DFT results

DFT-r2SCAN gives interstitial H in amorphous Ga-Zn oxide (Ga:Zn = 1:2) (156-atom sample no. 2) (remark: a learned potential made the glass; not checked against measurements) a mean O-site energy relative to the most stable form identified, over all O sites, +1 charge state of 1.17 eV and a σ_E over all O sites, q = +1 of 0.42 eV. DFT-r2SCAN gives O-vacancy defect in an a-Ga-Zn-O film composition of Ga:Zn = 5:1 (atomic) (174-atom model no. 6) (remark: a learned potential made the glass; not checked against measurements) an all-O-site mean energy relative to the global minimum found, q = +2, each site only locally optimized of 1.94 eV and a σ_E over all O sites (q = +2, each only locally relaxed) of 0.83 eV. DFT-r2SCAN gives O-vacancy defect in an a-In-Ga-O film composition of In:Ga = 1:2 (atomic) (180-atom model no. 7) (remark: a learned potential made the glass; not checked against measurements) an all-O-site mean energy relative to the global minimum found, q = +2, each site only locally optimized of 2.00 eV and a σ_E over all O sites (q = +2, each only locally relaxed) of 0.73 eV. DFT-r2SCAN gives an O vacancy in amorphous In-Zn oxide (In:Zn = 1:1) (162-atom sample no. 6) (remark: a learned potential made the glass; not checked against measurements) an all-O-site mean energy relative to the global minimum found, q = +2, each site only locally optimized of 1.25 eV and a σ_E over all O sites (q = +2, each only locally relaxed) of 0.57 eV. DFT-r2SCAN gives amorphous indium gallium zinc oxide (In:Ga:Zn = 5:1:3 in atomic ratio) with interstitial hydrogen (168-atom model no. 5) (remark: a learned potential made the glass; not checked against measurements) a mean O-site energy relative to the most stable form identified, over all O sites, +1 charge state of 1.17 eV and a σ_E over all O sites, q = +1 of 0.39 eV. DFT-r2SCAN predicts that O-vacancy defect in an a-In-Ga-O film composition of In:Ga = 1:1 (atomic) (180-atom model no. 5) (remark: a learned potential made the glass; not checked against measurements) has an all-O-site mean energy relative to the global minimum found, q = +2, each site only locally optimized of 1.76 eV and a σ_E over all O sites (q = +2, each only locally relaxed) of 0.78 eV. DFT-r2SCAN predicts that interstitial H in amorphous In-Zn oxide (In:Zn = 1:5) (150-atom sample no. 6) (remark: a learned potential made the glass; not checked against measurements) has a mean O-site energy relative to the most stable form identified, over all O sites, +1 charge state of 0.62 eV and a σ_E over all O sites, q = +1 of 0.31 eV. DFT-r2SCAN predicts that interstitial H in amorphous In-Ga-Zn oxide (In:Ga:Zn = 1:3:6) (154-atom sample no. 8) (remark: a learned potential made the glass; not checked against measurements) has a mean O-site energy relative to the most stable form identified, over all O sites, +1 charge state of 0.89 eV and a σ_E over all O sites, q = +1 of 0.42 eV. DFT-r2SCAN predicts that H interstitial in amorphous Ga2O3 (180-atom model no. 8) (remark: a learned potential made the glass; not checked against measurements) has a mean O-site energy relative to the most stable form identified, over all O sites, +1 charge state of 0.85 eV and a σ_E over all O sites, q = +1 of 0.36 eV. DFT-r2SCAN predicts that amorphous indium gallium zinc oxide (In:Ga:Zn = 5:1:6 in atomic ratio) with interstitial hydrogen (162-atom model no. 1) (remark: a learned potential made the glass; not checked against measurements) has a mean O-site energy relative to the most stable form identified, over all O sites, +1 charge state of 0.78 eV and a σ_E over all O sites, q = +1 of 0.39 eV. DFT-r2SCAN gives an O vacancy in amorphous In-Ga-Zn oxide (In:Ga:Zn = 3:1:2) (168-atom sample no. 2) (remark: a learned potential made the glass; not checked against measurements) an all-O-site mean energy relative to the global minimum found, q = +2, each site only locally optimized of 1.48 eV and a σ_E over all O sites (q = +2, each only locally relaxed) of 0.64 eV. DFT-r2SCAN predicts that an O vacancy in amorphous In-Ga oxide (In:Ga = 3:1) (180-atom sample no. 5) (remark: a learned potential made the glass; not checked against measurements) has an all-O-site mean energy relative to the global minimum found, q = +2, each site only locally optimized of 1.76 eV and a σ_E over all O sites (q = +2, each only locally relaxed) of 0.81 eV.